| Crystal | Space group | System | Functional | Computed VBM–CBM gap [eV] |
|---|---|---|---|---|
| monoclinic HfVI6 | C2/m | +1.5% biaxial strain in the (0001) plane | HSE06+D3(BJ) | 2.43 |
| V2NiSi2 | P4/mbm | - | DFT-LDA | 0.00 |
| tetragonal ordered Sc0.5Al0.5N | P4/mmm | at 3 GPa | HSE | 1.79 |
| Bi4As2Se3 | P-3m1 | - | DSH | 0.57 |